{"formula": "WAl5", "sg": "P6322, no. 182", "xc": "DFT-r2SCAN", "remark": "not checked against measurements", "Schottky defect formation energy per formula unit, non-interacting defects [eV]": 9.36, "antisite pair formation energy (non-interacting defects) [eV]": 3.26, "EFP(Al) for a non-interacting vacancy and interstitial [eV]": 6.16}
{"formula": "PdSi", "sg": "Pnma, no. 62", "xc": "DFT-r2SCAN", "remark": "not checked against measurements", "Schottky defect formation energy per formula unit, non-interacting defects [eV]": 1.61, "antisite pair formation energy (non-interacting defects) [eV]": 3.12, "EFP(Pd) for a non-interacting vacancy and interstitial [eV]": 2.90, "EFP(Si) for a non-interacting vacancy and interstitial [eV]": 3.95}
{"formula": "ScAl2", "sg": "Fd-3m, no. 227", "xc": "DFT-r2SCAN", "remark": "not checked against measurements", "Schottky defect formation energy per formula unit, non-interacting defects [eV]": 5.22, "antisite pair formation energy (non-interacting defects) [eV]": 3.18, "EFP(Al) for a non-interacting vacancy and interstitial [eV]": 5.56, "EFP(Sc) for a non-interacting vacancy and interstitial [eV]": 7.43}
{"formula": "LuSi", "sg": "Cmcm, no. 63", "xc": "DFT-PBEsol", "remark": "not checked against measurements", "Schottky defect formation energy per formula unit, non-interacting defects [eV]": 4.52, "antisite pair formation energy (non-interacting defects) [eV]": 7.10, "EFP(Lu) for a non-interacting vacancy and interstitial [eV]": 8.69, "EFP(Si) for a non-interacting vacancy and interstitial [eV]": 5.38}